First-principles data

Y_{i}[0] in Y8C3NS4 (space group No. 166) (32-atom cell, from the pure elements) was studied in r2SCAN, where its E_f equals 6.4 eV. Al_{i}[0] in RhCo2Al4 (space group No. 166) (28-atom cell, from the pure elements) was studied in PBEsol, where its E_f equals -0.7 eV.